With DFT (r2SCAN), we obtain for Mg2Pd5Pt intermetallic (Pbam) an electronic density of states N(E_F) with SO coupling of 0.87 per eV per atom.
With DFT (r2SCAN), we obtain for Pd2Pt3 intermetallic (I4/mmm) a magnetic polarization J of 0.25 T and a spin polarization P at the Fermi energy of -29 %.
Calculations on Cu2HgGeTeSe3 (Cm) with r2SCAN+rVV10 yield an avg. Bader charge (Cu) of 0.37 e, an avg. Bader charge (Hg) of 0.34 e, an avg. Bader charge (Ge) of 0.82 e, an avg. Bader charge (Te) of -0.21 e and an avg. Bader charge (Se) of -0.56 e.
Calculations on BaZnS2 (barium zinc sulfide) (Pnma) with r2SCAN+rVV10 yield an average Bader volume of Ba of 25.9 Å³, an average Bader volume of Zn of 13.1 Å³ and an average Bader volume of S of 29.4 Å³.
Calculations on HfCo6Zn5 (Cmmm) with DFT (r2SCAN) yield a maximum local spin magnetic moment μ_spin within a sphere of 1.46 μB and an energy change from the most favourable altermagnetic order to the most favourable competing order of -26 meV per magnetic atom.
With DFT (r2SCAN), we obtain for RuRhAlSi (F-43m) a number of 3p electrons per silicon atom in filled states of 2.6 and a normalized first moment of the occupied Si 3p projected density of states about E_F of -5.86 eV.
Calculations on Sc(NH3)(NH2)F2 (P21/c) with r2SCAN+rVV10 yield a number of 2p electrons per fluorine atom in filled states of 5.6 and a DOS-weighted average of E − E_VBM over occupied F 2p states of -2.94 eV.
With DFT (r2SCAN), we obtain for MgRh2Bi intermetallic (P4/mmm) an avg. Bader charge (Mg) of 1.62 e, an avg. Bader charge (Rh) of -0.90 e and an avg. Bader charge (Bi) of 0.18 e.